cubic yttria, point defect V_O, charge 0, atom: Y with 5 O at 2.22 to 2.35 Å, 2.3 Å from the defect; PBEsol ΔSCF on r2SCAN geometries (remark: such values missed their lab check, which had only other elements); core-level Y 3d binding-energy shift (relative to the same site in the perfect crystal) -0.53 eV; core-level Y 3d binding-energy shift (relative to the mean over Y's sites in the perfect crystal) -0.55 eV